Compound	Space group	System	Theory	Remark	Substitution energy [eV]
BaZn3Ga4	P4/mmm	Cd substituting for Ga, 1 in 16	HSE06 hybrid DFT	doubtful: it includes the strain energy of another functional's geometry	0.3
GeSi₇	C2/m	Sb(Ge), 1 in 6	MS1	doubtful: it includes the strain energy of another functional's geometry	1.3
TiS	P6₃/mmc	Mg(Ti), 1 in 18	PET-OMat-S (machine-learned potential)	-	1.3
ZrVRh₆	P4/mmm	W(V), 1 in 4	r2SCAN meta-GGA	-	0.3